When GaNb4S8 (F-43m) is calculated with revPBE+D3, the spin magnetic moment of Nb is 0.00 μB.
When NbMn2 (P63/mmc) is calculated with HSE06+D3, the spin magnetic moment of Nb is 0.15 μB and the spin magnetic moment of Mn is 3.82 μB.
When A15 Nb3Au is calculated with BEEF-vdW, the spin magnetic moment of Nb is 0.00 μB.